Simulation summary

With GGA-PBE, we obtain for VAl3O6 [R3] (-2% biaxial strain in the (0001) plane) (remark: doubtful) an E(ε) − E(0) of 11.92 meV atom⁻¹.